First-principles data

Task: estimate the HSE06 result for the (V(Mg)–Al(Mg)) defect complex in MgO (magnesia) (charge +1, spin 1, about C2v symmetry, nucleus: Mg with 6 O at 2.01 to 2.23 Å, 2.23 Å from the atom with the most spin, mean of 2 alike) (remark: the isotropic part lacks core polarization).
Answer: principal ²⁵Mg hyperfine value (smallest in size) 1.93 MHz, principal ²⁵Mg hyperfine value (middle in size) 3.22 MHz and principal ²⁵Mg hyperfine value (largest in size) 3.22 MHz